We ran r2SCAN ΔSCF on a Zn atom (neighbours O at 1.93, 1.97, 2.03 and 2.05 Å; nearest metal Zn at 2.99 Å) in InGaZnO₄ (amorphous, low density, 4.75 g/cm³) (defect-free, melt-quenched sample 1) (remark: not checked against measurements; a learned potential made the glass) and found that its ΔE_B(Zn 2p) with respect to the pristine-film Zn average is -0.53 eV.